Computed values

According to LAK on r²SCAN geometries, an O atom (neighbours Ga at 1.91 Å (which has 5 O), Zn at 2.01 Å (4 O), In at 2.17 Å (5 O), In at 2.21 Å (5 O); 2.6 Å from the defect) at an O vacancy (charge +2; the missing O was bonded to 2 In, 1 Ga and 1 Zn; nearest metals In at 2.3 Å, Zn at 2.4 Å, In at 2.5 Å, Ga at 2.8 Å and Zn at 3.3 Å) in amorphous-phase InGaZnO4 (remark: such values missed their lab check; a learned potential made the glass) has a ¹⁷O C_Q of 2.50 MHz and a ηQ of 0.12.